orthorhombic AuNSr2 [Cmcm] / r2SCAN+SOC (remark: The undoped crystal's own electrons and holes change the coefficient by 10 μV/K or more up to 10²⁰ per cm³ at 300 K, up to 10²⁰ at 600 K and up to 10²¹ at 900 K, and the second set's often at heavier doping and lower temperature too. Those values, of which some even have their sign reversed, hang on the gap, and on giving electrons and holes the same relaxation time. r2SCAN can close a real gap. HSE06 gives these bands a gap of 0.05 eV) / c-axis electrical conductivity per relaxation time σ/τ of the undoped material at room temperature: 6.9 ×10¹⁸ per Ω m s / c-axis electrical conductivity per relaxation time σ/τ of the undoped material at 600 K: 18 ×10¹⁸ per Ω m s / c-axis electrical conductivity per relaxation time σ/τ of the undoped material at 900 K: 26 ×10¹⁸ per Ω m s
AgPSe3F6 [C2/m] / r2SCAN+SOC / σ/τ (undoped, 900 K): 2.8e-05 ×10¹⁸ per Ω m s